MgO (Fm-3m), F on O's site next to interstitial H, charge +1, spin 1/2, about C3v symmetry, nucleus: Mg with 1 H at 2.00 Å and 6 O at 2.08 to 2.16 Å, 2.0 Å from the atom with the most spin; DD-PBE0 on HSE06 geometries (remark: this charge is never the stable one; the isotropic part lacks core polarization); isotropic hyperfine constant a(²⁵Mg): 3.64 MHz; b(²⁵Mg) = (A∥ − a)/2: -0.22 MHz